crystal	space group	case	functional	result
Zr3Mn2Zn	P4/mmm	(101) surface, 12.1 Å film	PBEsol	E_surf 2.0 J/m²
Sc2CuAl	P4/mmm	neutral Cu vacancy, 32-atom cell	LDA	D(E) averaged from about 0.4 eV below to about 0.4 eV above EF 0.796 states/eV per atom